DFT results

According to r2SCAN, a neutral interstitial H atom (Hᵢ) in intermetallic BaSr₃Zn₂ (#12) (cell size N_atoms = 36) has a density of states within about 0.4 eV of the Fermi energy of 1.093 states/eV per atom.
At the SG4 level, Ti₄WC₄N (#166) shows a density of states within about 0.4 eV of the Fermi energy of 0.322 states/eV per atom.
According to r2SCAN, TiMnGe (titanium manganese germanide) (#46) (remark: doubtful) has a density of states within about 0.4 eV of the Fermi energy of 0.416 states/eV per atom, a spin polarization ratio near the Fermi energy of 7.67 % and a largest local magnetic moment (spin contribution) of 3.481 μ_B.
According to HISS, a neutral Sb vacancy defect (Vac_Sb) (5-fold site) in HfSb₂ (hafnium antimonide) (#129) (cell size N_atoms = 24) has a density of states within about 0.4 eV of the Fermi energy of 0.287 states/eV per atom.
At the HSE06 level, Si at the B position (Si_B) (site 3 of 4) in Al₄B₄N₇P (#6) (12.5% Si substitution) (remark: doubtful: the k-mesh, or the interpolation on it, may be too coarse) shows a density of states within about 0.4 eV of the Fermi energy of 0.011 states/eV per atom.
At the r2SCAN level, HfV6P4 (P-6m2) shows a density of states within about 0.4 eV of the Fermi energy of 0.788 states/eV per atom.
At the HSE06 level, Mo at the Zr position (Mo_Zr) (site 3 of 3) in HfZr₃C₂N₂ (#25) (sublattice concentration 1/12) shows a density of states within about 0.4 eV of the Fermi energy of 0.219 states/eV per atom.
According to HISS, Ge at the Ga position (Ge_Ga) (6-fold site) in intermetallic Ni₆Ga₈Al (#148) (sublattice concentration 1/16) has a density of states within about 0.4 eV of the Fermi energy of 0.200 states/eV per atom.
According to MS-B86bl, a neutral Hf vacancy defect (Vac_Hf) (7-fold site) in Hf₅CuSb₃ (hafnium copper antimonide) (#193) (cell size N_atoms = 36) has a density of states within about 0.4 eV of the Fermi energy of 0.572 states/eV per atom.
According to PBEsol, Pd at the Ni position (Pd_Ni) (3-fold site) in Ti₄NbNi₃Ge₄ (titanium niobium nickel germanide) (#6) (sublattice concentration 1/6) has a density of states within about 0.4 eV of the Fermi energy of 0.697 states/eV per atom.
At the r2SCAN+rVV10 level, a neutral Pd vacancy defect (Vac_Pd) (next to 8 Pd and 4 Pt) in intermetallic RhPtPd₆ (#123) (cell size N_atoms = 32) shows a density of states within about 0.4 eV of the Fermi energy of 1.580 states/eV per atom.
According to MGGAC, a neutral interstitial H atom (Hᵢ) in La₄As₂SbBi (#10) (cell size N_atoms = 32) (remark: doubtful: the average over energy may be far from the value at the Fermi level itself, and can even change the other way) has a density of states within about 0.4 eV of the Fermi energy of 0.321 states/eV per atom.